Simulation summary

According to DFT (r2SCAN), Yb<sub>2</sub>Ni<sub>4</sub>As<sub>3</sub>P [Amm2] (remark: doubtful: the average over energy may be far from the value at the Fermi level itself, and can even change the other way) has an average DOS within approximately ±0.4 eV of the Fermi level of 2.024 states/eV per atom.